With PBEsol on HSE06+D3(BJ) geometries, we obtain for the model's only Hf atom bonded to five O in the amorphous HfO2 in a stack of non-crystalline HfO2 on top of a single WSe2 monolayer (remark: atoms' shifts narrowly missed their lab check; one small model of the interface; the frozen core made Hf's shifts 21% too large in test molecules) a Hf 4f binding energy shift without final-state screening, with zero at the mean line inside the amorphous HfO2 film of 0.19 eV.
With PBEsol on HSE06+D3(BJ) geometries, we obtain for the model's only Hf atom bonded to five O and one S in the amorphous HfO2 in a stack of amorphous HfO2 on monolayer MoS2 (remark: atoms' shifts narrowly missed their lab check; one small model of the interface; the frozen core made Hf's shifts 21% too large in test molecules) a Hf 4f binding energy shift without final-state screening, with zero at the mean line inside the amorphous HfO2 film of -0.14 eV.